| Formula | Symmetry | Case | Method | Result |
|---|---|---|---|---|
| InPaO$_4$ | C2/c, No. 15 | - | HSE06 | computed direct band gap 4.62 eV; computed band gap with SOC 4.53 eV |
| ZnPdF$_6$ | R-3, No. 148 | - | r²SCAN+rVV10 | ΔE$_f$ -1.94 eV atom⁻¹ |
| Ba$_2$SrBi$_6$Ta$_6$O$_{27}$ (101) surface | Immm, No. 71 | - | r2SCAN | E$_{surf}$ 0.97 J/m² |
| pyrochlore gadolinium hafnate | - | - | BEEF-vdW, with faces that a learned potential relaxed and DFT didn't | formation energy of a 5 nm nanoparticle from MLIP-relaxed slabs (no DFT relaxation) -3.373 eV atom⁻¹ |
| Mg$_2$Zn (101) surface | Ibam, No. 72 | - | r2SCAN | E$_{surf}$ 0.86 J/m² |
| Zn$_2$SbI | I-42d, No. 122 | Li$_\text{Zn}$ center | derived from HSE06, and from the study of a defect (r²SCAN+rVV10, against HSE06's band edges) | impurity acceptor level depth, measured from the closest band edge 0.68 eV |
| Mo$_4$RuPd$_3$ | P4mm, No. 99 | - | PBEsol | B$_0$ 251 GPa |
| Y$_2$CdGa$_3$Ge | Cmmm, No. 65 | - | r2SCAN | cell volume per atom 20.6 A^3/atom |
| V$_9$Mn$_8$Fe$_2$ (112) surface | I4/mmm, No. 139 | - | r2SCAN | E$_{surf}$ 2.39 J/m² |
| Al$_7$O$_9$N | C2/m, No. 12 | - | r2SCAN | computed energy band gap 3.62 eV |
| Li$_3$IrPd$_4$Cd$_4$In$_4$ (100) surface | P4/mmm, No. 123 | - | r²SCAN+rVV10 | E$_{surf}$ 1.17 J/m² |
| PdPtGe$_2$ (011) surface | P2$_1$/m, No. 11 | sites: 2 | RPA, on RPBE's structures | ΔE_H* (RPA) -0.25 eV; adsorption energy of CO in the random phase approximation -0.40 eV; E$_{ads}$(H) − E$_{ads}$(CO) (RPA) 0.15 eV |